Calculated properties

La2Pd4GaAl3 [P-4m2] by r2SCAN meta-GGA → L* 82, a* -1, b* 11, metric chroma C*_ab 11
Sc2Ni9Cu [P4/mmm] by r2SCAN meta-GGA → absorption cross section per unit volume of a small sphere in water from 400 to 700 nm 14 μm²/μm³, absorption cross section per unit volume of a small sphere in water from 700 to 1350 nm 3.9 μm²/μm³
TaSb2 (tantalum diantimonide) [I4/mcm] by r2SCAN meta-GGA → bare intraband plasma frequency ħω_p 4.28 eV, lowest principal unscreened plasma frequency 3.92 eV, lowest-energy plasmon 18.49 eV, solar energy absorption of an opaque layer 46 %, T_vis of a 10 nm film 18 %, hyperbolic bandwidth 0.00 eV
potassium lutetium zinc sulfide KLuZnS3 [Cmcm] by r2SCAN shifted to the HSE06 gap → long-wavelength refractive index 2.17, optical dielectric constant 4.69, index of refraction at 589 nm 2.25, birefringence Δn at long wavelengths 0.105, Δn at 589 nm 0.123, ν_d 20
cesium rubidium cerium fluoride Cs2RbCeF6 [P21/c] by r2SCAN+U → on-site magnetic moment m_Ce 0.93 Bohr magnetons
lithium samarium arsenide Li3SmAs2 [P-3m1] by r2SCAN meta-GGA → conduction-band effective mass parallel to the ab plane 0.28 m_0, m_e*[001] 0.44 m_0
Ag3AsO4 (silver(I) arsenate) [P-43n] by HSE06 + spin-orbit coupling → electron effective mass m* 0.33 m_0
La4RhSn [C2/c] by r2SCAN meta-GGA → first-neighbor distance r(La–Rh) 2.73 angstrom, first-neighbor distance r(La–Sn) 3.41 angstrom